Al₂PAs (112̄0) surface (space group R3m, no. 160), 7.9 Å film
functional: r²SCAN
remark: doubtful: it includes the strain energy of another functional's geometry
E_surf: 0.91 J/m2

WHfTe₈ (100) surface (space group P422, no. 89), 13.0 Å film
functional: MACE-MPA-0 (machine-learned potential)
E_surf: 0.09 J/m2

RhRu (001) surface (space group C2/m, no. 12), 12.3 Å film
functional: r²SCAN
E_surf: 2.76 J/m2

Mg3ZnO4 (space group P3m1), (11-20) surface, 4.9 Å film
functional: MACE-MPA-0 (machine-learned potential)
E_surf: 1.26 J/m2

Pd₂LaSb₂ (100) surface (space group P4/nmm, no. 129), 9.3 Å film
functional: AM05
remark: doubtful: it includes the strain energy of another functional's geometry
E_surf: 0.89 J/m2

half-Heusler SnAuSc (110) surface (space group F4̄3m, no. 216), 11.5 Å film
functional: LAK
remark: doubtful: it includes the strain energy of another functional's geometry
E_surf: 1.21 J/m2

tetragonal HfO₂ (100) surface, 8.9 Å film
functional: LDA
E_surf: 1.82 J/m2

InGaAsSb (space group R3m), (11-20) surface, 6.5 Å film
functional: PET-OMat-S (machine-learned potential)
E_surf: 0.34 J/m2

Cu₄OS (110) surface (space group P4̄3m, no. 215), 6.4 Å film
functional: LDA
remark: doubtful: it includes the strain energy of another functional's geometry
E_surf: 0.74 J/m2

NbYO₄ (100) surface (space group P2₁, no. 4), 10.2 Å film
functional: GGA-PBE
remark: doubtful: it includes the strain energy of another functional's geometry
E_surf: 0.98 J/m2

delta-HfN (001) surface, 9.0 Å film
functional: GGA-PBE
remark: doubtful: it includes the strain energy of another functional's geometry
E_surf: 1.54 J/m2

Sn (space group Imma), (100) surface, 5.8 Å film
functional: PET-MAD-S 1.6 (machine-learned potential)
E_surf: 0.28 J/m2
expt.: Sn (I41/amd): mean surface energy = 0.685 J/m² (at the melting point)